Formula, Case, Functional, Remark, Result
MoO2I2 on CH3-precovered Mo(321) (7.2 CH3/nm²), 1.11 nm² cell, optB88-vdW//rev-vdW-DF2, "the same calculation in rev-vdW-DF2 missed its lab check on clean surfaces; the layer rearranges into a higher form than its reference, and a lower one may exist; it may split as it lands; the search may have missed a lower arrangement of the layer", change in adsorption energy from the clean surface (positive if weaker) 3.09 eV
reaction Al(dmap)I* → Al(dmap)* + I* on Al/Cu-terminated θ-CuAl2(101), dmap: 1-dimethylamino-2-propoxide, harmonic transition-state theory on RPBE//rev-vdW-DF2, -, "log10 of the forward rate constant in s⁻¹ (200 °C) 9.1; log10 of the forward rate constant in s⁻¹ (300 °C) 9.8; log10 of the forward rate constant in s⁻¹ (400 °C) 10.2; log10 of the backward rate constant in s⁻¹ (300 °C, per site at unit coverages) 9.1"